{"formula": "wurtzite ZnO", "case": "Cu replacing Zn paired with F replacing O, charge +1, spin 1/2, about Cs symmetry, nucleus: Zn with 4 O at 1.96 to 2.01 Å, 3.15 Å from the atom with the most spin, mean of 2 alike", "xc": "HSE06", "remark": "the isotropic part lacks core polarization", "⁶⁷Zn principal hyperfine coupling constant (smallest in magnitude) [MHz]": -0.04, "middle ⁶⁷Zn A-tensor principal value (ordered by magnitude) [MHz]": 0.27, "zinc-67 hyperfine interaction along the principal axis of strongest coupling [MHz]": 1.95}
{"formula": "indium gallium zinc oxide (InGaZnO4)", "sg": "P2/m", "case": "Fe replacing Ga, Ga and Zn ordered in rows, charge 0, spin 5/2, about Cs symmetry, nucleus: Zn with 4 O at 1.97 to 2.00 Å, 3.32 Å from the atom with the most spin, mean of 2 alike", "xc": "HSE06", "remark": "the isotropic part lacks core polarization", "⁶⁷Zn principal hyperfine coupling constant (smallest in magnitude) [MHz]": 0.73, "middle ⁶⁷Zn A-tensor principal value (ordered by magnitude) [MHz]": 0.94, "zinc-67 hyperfine interaction along the principal axis of strongest coupling [MHz]": 1.52}